Within transition-state theory on HSE06-D3(BJ)//r²SCAN+rVV10, the reaction O-H* + HfCp(NMe2)3 → O-Hf(C5H5)(NMe2)2* + HNMe2 (HfCp(NMe2)3 = (cyclopentadienyl)tris(dimethylamido)hafnium) at a full inhibitor layer of benzenethiol (bound by PhSH + OH* → C6H5S* + H2O; 4.2 per nm²) on a-HfO2 slab with 6.7 surface OH per nm² (surface cell area 1.19 nm², p = 10 Pa) (remark: not checked against measurements; a higher saddle may lie on the way; a surface atom is drawn up, over an unknown barrier; an unconfirmed saddle; one patch of a glass that a learned potential made; the separated products may be too high; with estimated vibrations) is found to have a log₁₀ of the net reaction rate per surface site (s⁻¹) at 150 °C, side reactions ignored of -37.4, a log₁₀ of the net reaction rate per surface site (s⁻¹) at 250 °C, side reactions ignored of -31.6 and a log₁₀ of the net reaction rate per surface site (s⁻¹) at 350 °C, side reactions ignored of -27.7. Within transition-state theory on rev-vdW-DF2//r²SCAN+rVV10, the reaction C2H2N3* + H2 → triazole + H* at a full inhibitor layer of 1,2,4-triazole (bound by triazole + OH* → C2H2N3* + H2O; 2.7 per nm²) on a-Al2O3 slab with 7.2 surface OH per nm² (surface cell area 1.11 nm², p = 10 Pa) (remark: r2SCAN+rVV10 missed its lab check on layers' densities and losses; one patch of a glass that a learned potential made; the slab has a lower form) is found to have a log₁₀ of the net reaction rate per surface site (s⁻¹) at 150 °C, side reactions ignored of -28.0, a log₁₀ of the net reaction rate per surface site (s⁻¹) at 250 °C, side reactions ignored of -22.1, a log₁₀ of the net reaction rate per surface site (s⁻¹) at 350 °C, side reactions ignored of -18.1 and a log₁₀ of the net reaction rate per surface site (s⁻¹) at 450 °C, side reactions ignored of -15.3. Within transition-state theory on r²SCAN+rVV10, the reaction [C2H5S]* + Hf(NMe2)4 → NMe2* + [C2H5S]Hf(NMe2)3 (Hf(NMe2)4 = tetrakis(dimethylamido)hafnium) at a full inhibitor layer of ethanethiol (bound by EtSH → C2H5S* + ½ H2; 6.1 per nm²) on clean (110) surface of tungsten (surface cell area 1.48 nm², p = 10 Pa) (remark: not checked against measurements; from a constrained structure, not a true saddle; the final products' energy is unknown; with estimated vibrations) is found to have a log₁₀ of the net reaction rate per surface site (s⁻¹) at 150 °C, side reactions ignored of -56.9, a log₁₀ of the net reaction rate per surface site (s⁻¹) at 250 °C, side reactions ignored of -47.4 and a log₁₀ of the net reaction rate per surface site (s⁻¹) at 350 °C, side reactions ignored of -40.8. The reaction imidazole → C3H3N2* + H* (by C-H scission, on the surface's metal atoms) on clean (100) surface of TiN (surface cell area 1.16 nm², p = 10 Pa) was studied in transition-state theory on r²SCAN+rVV10 (remark: this method missed its lab check on sticking probabilities; assumes that the H is carried off; its electronic state is in doubt), where its log₁₀ of the net reaction rate per surface site (s⁻¹) at 150 °C, side reactions ignored equals 1.6, its log₁₀ of the net reaction rate per surface site (s⁻¹) at 250 °C, side reactions ignored equals 1.5, its log₁₀ of the net reaction rate per surface site (s⁻¹) at 350 °C, side reactions ignored equals 1.3 and its log₁₀ of the net reaction rate per surface site (s⁻¹) at 450 °C, side reactions ignored equals 1.2. Within transition-state theory on ωB97M-V//r²SCAN+rVV10, the reaction Ru(tmm)(CO)3 → Ru(tmm)(CO)2* + CO (Ru(tmm)(CO)3 = tricarbonyl(trimethylenemethane)ruthenium) at a full inhibitor layer of butanoic acid (bound by nPrCOOH + NH2* → C4H7O2* + NH3; 4.3 per nm²) on amorphous Si3N4 film surface with NH2 and NH site densities of 4.3 and 4.3 nm⁻², respectively (surface cell area 1.16 nm², p = 10 Pa) (remark: not checked against measurements; from a constrained structure, not a true saddle; its edge-sharing tetrahedra may be unusually reactive; one patch of a glass that a learned potential made; the final products' energy is unknown; the slab has a lower form; with estimated vibrations) is found to have a log₁₀ of the net reaction rate per surface site (s⁻¹) at 150 °C, side reactions ignored of -32.0, a log₁₀ of the net reaction rate per surface site (s⁻¹) at 250 °C, side reactions ignored of -25.9 and a log₁₀ of the net reaction rate per surface site (s⁻¹) at 350 °C, side reactions ignored of -21.8. Within transition-state theory on rev-vdW-DF2//r²SCAN+rVV10, the reaction Ru(tmm)(CO)3 → Ru(tmm)(CO)2* + CO* (Ru(tmm)(CO)3 = tricarbonyl(trimethylenemethane)ruthenium) at a full inhibitor layer of HCOOH (bound by HCOOH → CHO2* + ½ H2; 7.6 per nm²), less one molecule per cell, on bare Ru(0001) (1.57 nm² cell, gas at 10 Pa) (remark: not checked against measurements; from a constrained structure, not a true saddle; the inhibitors move aside, over an unknown barrier; the product can fall back, so it assumes a further step that takes 1 s; the top may be a constrained point on the way into the layer; with estimated vibrations) is found to have a log₁₀ of the net reaction rate per surface site (s⁻¹) at 150 °C, side reactions ignored of -11.8, a log₁₀ of the net reaction rate per surface site (s⁻¹) at 250 °C, side reactions ignored of -12.3 and a log₁₀ of the net reaction rate per surface site (s⁻¹) at 350 °C, side reactions ignored of -12.6. The reaction O-H* + MoF6 → O-MoF5* + HF at a full inhibitor layer of acetylacetone (enol) (bound by Hacac → C5H7O2* + H*; 0.7 per nm²) on amorphous SiO2 with 4.1 OH per nm² (1.45 nm² cell, gas at 10 Pa) was studied in transition-state theory on r²SCAN+rVV10 (remark: not checked against measurements; one patch of a glass that a learned potential made; the slab has a lower form; with estimated vibrations), where its log₁₀ of the net reaction rate per surface site (s⁻¹) at 250 °C, side reactions ignored equals 0.7, its log₁₀ of the net reaction rate per surface site (s⁻¹) at 400 °C, side reactions ignored equals 0.7 and its log₁₀ of the net reaction rate per surface site (s⁻¹) at 550 °C, side reactions ignored equals 0.8. The reaction Ru(EtCp)2 → C14H17Ru* + H* (by C-H scission, and then H2O leaves to the gas; Ru(EtCp)2 = bis(ethylcyclopentadienyl)ruthenium) at a full inhibitor layer of acetic acid (bound by AcOH + OH* → C2H3O2* + H2O; 5.7 per nm²), less one molecule per cell, on Co native oxide surface model: wurtzite CoO(0001), 5.7 OH/nm², all bridging (surface cell area 1.40 nm², p = 10 Pa) was studied in transition-state theory on optB88-vdW//r²SCAN+rVV10 (remark: not checked against measurements; this method nearly closes the oxide's gap; with estimated vibrations), where its log₁₀ of the net reaction rate per surface site (s⁻¹) at 150 °C, side reactions ignored equals -16.6, its log₁₀ of the net reaction rate per surface site (s⁻¹) at 250 °C, side reactions ignored equals -12.8 and its log₁₀ of the net reaction rate per surface site (s⁻¹) at 350 °C, side reactions ignored equals -10.3. Within transition-state theory on r²SCAN+rVV10, the reaction HfCl4 → HfCl3* + Cl* at a full inhibitor layer of bis(dimethylamino)dimethylsilane (bound by SiMe2(NMe2)2 → SiC6H17N2* + ½ H2; 2.0 per nm²) on clean (110) surface of molybdenum (surface cell area 1.54 nm², p = 10 Pa) (remark: not checked against measurements; from a constrained structure, not a true saddle; the inhibitors move aside, over an unknown barrier; the top may be a constrained point on the way into the layer; with estimated vibrations) is found to have a log₁₀ of the net reaction rate per surface site (s⁻¹) at 150 °C, side reactions ignored of -2.2, a log₁₀ of the net reaction rate per surface site (s⁻¹) at 250 °C, side reactions ignored of -1.8 and a log₁₀ of the net reaction rate per surface site (s⁻¹) at 350 °C, side reactions ignored of -1.4. The reaction Ru(acac)3 → Ru(acac)2* + acac* (Ru(acac)3 = tris(acetylacetonato)ruthenium) on a-TiO2 slab with 4.1 surface OH per nm² (surface cell area 1.46 nm², p = 10 Pa) was studied in transition-state theory on r²SCAN+rVV10 (remark: this method missed its lab check on sticking probabilities; a lower, reacted state exists; one patch of a glass that a learned potential made; the product can fall back, so it assumes a further step that takes 1 s; with estimated vibrations), where its log₁₀ of the net reaction rate per surface site (s⁻¹) at 150 °C, side reactions ignored equals -6.6, its log₁₀ of the net reaction rate per surface site (s⁻¹) at 250 °C, side reactions ignored equals -8.2, its log₁₀ of the net reaction rate per surface site (s⁻¹) at 350 °C, side reactions ignored equals -9.7 and its log₁₀ of the net reaction rate per surface site (s⁻¹) at 450 °C, side reactions ignored equals -10.7.